| crystal | space group | system | functional | remark | result |
|---|---|---|---|---|---|
| AlNaP2Se3S3 | P1 | - | LDA | - | volume per atom 21 Å^3/atom |
| ordered TiGa0.5Al1.5 | Cmmm | - | MS-B86bl | doubtful: it includes the strain energy of another functional's geometry | formation energy from the elements -0.5 eV/atom |
| GaCuPdIr | F-43m | (001)-plane biaxial strain: -2% | HSEsol+SOC | - | computed band gap 0.0 eV |
| PtAg | P-3m1 | - | r²SCAN | - | resistivity–mean free path product in the basal plane 6.997 10⁻¹⁶ Ω m²; ρ × λ parallel to the c axis 16.23 10⁻¹⁶ Ω m² |
| CdCaOS | P63mc | constrained to the CaCdOSe lattice | DD-RSH-CAM | - | computed band gap 3.4 eV |
| MoRbSeO6 | P312 | - | r²SCAN | - | volume per atom 16 Å^3/atom |
| VBiTe | Pmn21 | - | PBEsol | not the ground state; without LO-TO splitting | highest Γ-point phonon frequency 266 cm⁻¹ |
| PbAlO3 | P-31m | - | PBEsol | - | C33 111.8 GPa; C44 12.97 GPa; Poisson's ratio from the Hill-averaged bulk and shear moduli 0.318 |
| AlGaInSb3 | Cc | - | r2SCAN+D4 | - | formation energy from the elements -0.2 eV/atom |
| InGa3P3As | Amm2 | -0.5% uniaxial strain along [001] | PBEsol | - | wavenumber of the lowest-lying optical phonon at the Brillouin zone centre (negative if imaginary) 56.78 cm⁻¹ |
| InSeO3F | P21/m | - | r²SCAN | - | mean interatomic distance between indium and its 7 nearest neighbouring atoms 2.196 Å |
| ordered AlW0.5Mo0.5 | P4mm | - | LDA | - | volume per atom 15 Å^3/atom |